| Compound | System | Method | Remark | Hydrogen binding energy at εF = ε_VBM(Si), taking interstitial H at a depth of 5.5 Å in Si as the reference (positive when binding is favourable) [eV] | Binding energy relative to interstitial H at a depth of 5.5 Å in the Si (positive if bound) with the Fermi level at Si midgap [eV] | H binding energy referenced to an interstitial site 5.5 Å inside the Si (Fermi energy at the CBM of Si, positive if favorable) [eV] |
|---|---|---|---|---|---|---|
| B_Si–H complex near the Si(001)/Si4O5N2 interface | at a depth of 7.7 Å in the Si from interface 1 | DFT (r2SCAN) | one site in one model; not checked against measurements | 0.79 | 0.79 | 0.48 |